When the (10-10) surface of Fe2Co3Ge (P-3m1) (3.4 Å film) is calculated with HSE06 hybrid DFT (remark: doubtful: it includes the strain energy of another functional's geometry), the γ_surf is 2.60 J/m^2.

We ran HSE06 hybrid DFT on the (0001) Sc4HfAl2 surface (R-3m, No. 166) (7.3 Å film) (remark: doubtful: it includes the strain energy of another functional's geometry) and found that its γ_surf is 1.29 J/m^2.

When the (100) surface of Mn3Ni (I4/mmm) (8.7 Å film) is calculated with DFT (PBEsol) (remark: doubtful), the γ_surf is 3.10 J/m^2.

When the (101) Nb4ZnSi surface (P4/mcc, No. 124) (7.8 Å film) is calculated with r²SCAN+SOC (remark: doubtful: it includes the strain energy of another functional's geometry), the γ_surf is 2.43 J/m^2.

We ran PET-OMat-S (machine-learned potential) on the (100) CaFeNiSi2 surface (I-4m2, No. 119) (7.7 Å film) and found that its γ_surf is 1.58 J/m^2.

When the (10-10) Zr3Co2PdAl3 surface (P-62m, No. 189) (18.0 Å film) is calculated with OFR2 (remark: doubtful: it includes the strain energy of another functional's geometry), the γ_surf is 2.25 J/m^2.

When the (11-20) Sr2ScBiO6 surface (R-3, No. 148) (11.6 Å film) is calculated with HSE06 hybrid DFT, the γ_surf is 1.12 J/m^2.

When the (11-20) HgZn3Se4 surface (P3m1, No. 156) (6.1 Å film) is calculated with optB88-vdW (remark: doubtful: it includes the strain energy of another functional's geometry), the γ_surf is 0.42 J/m^2.